DFT results

| crystal | case | theory | remark | bond dissociation energy D_0 [eV] |
|---|---|---|---|---|
| gas-phase dissociation SiMe2(NHMe) → SiMe2 + NHMe | - | B2GP-PLYP-D3(BJ)//ωB97X-D3(BJ) | not checked against measurements | 3.21 |
| VO(OH)3 → V(OH)3 + O (gas phase) | - | PBE0-D3(BJ)//ωB97X-D3(BJ) | not checked against measurements | 5.81 |
| gas-phase dissociation IrCp(CO)(NMe3) → IrCp(CO) + NMe3 | - | B2GP-PLYP-D3(BJ)//ωB97X-D3(BJ) | not checked against measurements; a ground state's spin is unsure | 2.02 |
| gas-phase dissociation SiH3(NEt2) → SiH2(NEt2) + H | - | B2GP-PLYP-D3(BJ)//ωB97X-D3(BJ) | not checked against measurements | 3.68 |
| OsI3 → OsI2 + I (gas phase) | - | B2GP-PLYP-D3(BJ)//ωB97X-D3(BJ) | not checked against measurements | 2.35 |
| the gas-phase dissociation SiF(OMe)3 → Si(OMe)3 + F | - | r²SCAN-D4//ωB97X-D3(BJ) | not checked against measurements | 6.87 |
| SrCl2 → SrCl + Cl (gas phase) | - | B2GP-PLYP-D3(BJ)//ωB97X-D3(BJ) | not checked against measurements | 4.77 |
| gas-phase dissociation GaMe2(Me-amd) → GaMe2 + Me-amd | Me-amd: N,N'-dimethylacetamidinato | r²SCAN-D4//ωB97X-D3(BJ) | not checked against measurements | 3.96 |
| gas-phase dissociation MoO2Cl(OEt) → MoO2(OEt) + Cl | - | ωB97M-V//ωB97X-D3(BJ) | not checked against measurements | 4.20 |
| the gas-phase dissociation GaMe2(OSiH3) → GaMe(OSiH3) + CH3 | - | PBE0-D3(BJ)//ωB97X-D3(BJ) | not checked against measurements | 3.09 |
| TiCl3(NCO) → TiCl2(NCO) + Cl (gas phase) | - | ωB97M-V//ωB97X-D3(BJ) | not checked against measurements | 3.68 |
| gas-phase dissociation EtSH → CH2CH2SH + H | parent molecule: ethanethiol | ωB97M-V//ωB97X-D3(BJ) | not checked against measurements | 4.26 |
| the gas-phase dissociation AlCl3(NH3) → AlCl2(NH3) + Cl | - | PBE0-D3(BJ)//ωB97X-D3(BJ) | not checked against measurements | 5.21 |
| gas-phase dissociation Ir(allyl)(CO)3 → Ir(CO)3 + allyl | - | B2GP-PLYP-D3(BJ)//ωB97X-D3(BJ) | not checked against measurements | 3.06 |
| loss of H2O from BF(OH2) to give BF in the gas phase | - | B2GP-PLYP-D3(BJ)//ωB97X-D3(BJ) | not checked against measurements; the neutral has a lower form | 0.04 |
| HfF(OH)2 → Hf(OH)2 + F (gas phase) | - | ωB97M-V//ωB97X-D3(BJ) | not checked against measurements | 6.57 |
| gas-phase dissociation Ir(iPr-amd)(CO)2 → Ir(iPr-amd)(CO) + CO | iPr-amd: N,N'-diisopropylacetamidinato | ωB97M-V//ωB97X-D3(BJ) | not checked against measurements; far from the other functionals | 2.72 |
| gas-phase dissociation MoEtCl → MoCl + C2H5 | - | B2GP-PLYP-D3(BJ)//ωB97X-D3(BJ) | not checked against measurements | 2.53 |
| gas-phase dissociation Co(MeCp)(CO) → Co(MeCp) + CO | - | B2GP-PLYP-D3(BJ)//ωB97X-D3(BJ) | not checked against measurements; spin-contaminated | 2.15 |
| gas-phase dissociation Al(C5Me5)Me → Al(C5Me5) + CH3 | - | ωB97M-V//ωB97X-D3(BJ) | not checked against measurements | 1.01 |
| Zr–NH2 bond cleavage in gas-phase Zr(NH2) | - | B2GP-PLYP-D3(BJ)//ωB97X-D3(BJ) | not checked against measurements; a ground state's spin is unsure; spin-contaminated; an atom's spin-orbit lowering may be too small | 3.93 |
| loss of OH from Hf(OH)3 to give Hf(OH)2 in the gas phase | - | PBE0-D3(BJ)//ωB97X-D3(BJ) | not checked against measurements | 5.48 |
| gas-phase dissociation InMe → In + CH3 | - | r²SCAN-D4//ωB97X-D3(BJ) | not checked against measurements | 2.02 |
| gas-phase dissociation GaH2(OiPr) → GaH(OiPr) + H | - | PBE0-D3(BJ)//ωB97X-D3(BJ) | not checked against measurements | 3.22 |
| InCl2I → InCl2 + I (gas phase) | - | B2GP-PLYP-D3(BJ)//ωB97X-D3(BJ) | not checked against measurements | 2.64 |
| the gas-phase dissociation C2HCl3 → CCl2CH + Cl | parent molecule: trichloroethylene | PBE0-D3(BJ)//ωB97X-D3(BJ) | not checked against measurements | 4.03 |
| loss of NH3 from Mo(CO)4(NH3) to give Mo(CO)4 in the gas phase | - | r²SCAN-D4//ωB97X-D3(BJ) | not checked against measurements | 1.28 |
| the gas-phase dissociation TeCl(OMe) → Te(OMe) + Cl | - | B2GP-PLYP-D3(BJ)//ωB97X-D3(BJ) | not checked against measurements | 2.67 |
| AlCl3 → AlCl2 + Cl (gas phase) | - | PBE0-D3(BJ)//ωB97X-D3(BJ) | not checked against measurements | 4.81 |
| PbI3 → PbI2 + I (gas phase) | - | B2GP-PLYP-D3(BJ)//ωB97X-D3(BJ) | not checked against measurements | 0.65 |
| SiCl3 → SiCl2 + Cl (gas phase) | - | ωB97M-V//ωB97X-D3(BJ) | not checked against measurements | 2.70 |
| the gas-phase dissociation Ru(NMe2)2 → Ru(NMe2) + NMe2 | - | PBE0-D3(BJ)//ωB97X-D3(BJ) | not checked against measurements | 2.81 |